Simulation summary

When the recoil ejection of HfF from the surface of rearranged form of amorphous HfO2 with F (kick along the outward normal to the group HfF as a whole, which has 2 Hf-O and 3 Hf-F bonds to the surface and whose Hf lies 1.90 Å below the highest atom, 1.19 nm² cell at 0 K, one trajectory after a recoil of 17.19 eV) is calculated with r2SCAN molecular dynamics (remark: a learned potential made the glass), the rise in potential energy 168.64 fs into the simulation is 11.88 eV and the rise in potential energy 215.41 fs into the simulation is 12.38 eV.
When an In atom (neighbours O at 2.07, 2.07, 2.11, 2.16 and 2.23 Å; nearest metal In at 3.21 Å; 4.39 Å from the defect) at an O vacancy with one H 2.4 Å away (charge 0; as H on metal; the missing O was bonded to 3 In and 1 Ga; the metals nearest to the vacant site are Ga at 1.6 Å, In at 2.3 Å, In at 2.5 Å, In at 3.6 Å and Ga at 3.8 Å) in a-InGaZnO (In:Ga:Zn = 3:1:1) is calculated with DFT (r2SCAN) (remark: a learned potential made the glass; it may ionize in a larger cell; this form is never the stable one in HSE06), the l = 0 component of the spin population in the atom's PAW augmentation sphere is 0.005 electrons, the p-orbital spin population in the atom's PAW sphere is 0.001 electrons and the on-site d spin population (PAW sphere) is 0.001 electrons.